Calculated properties

* In2B5N7 [Cm]: PBEsol E_form -0.53 eV atom⁻¹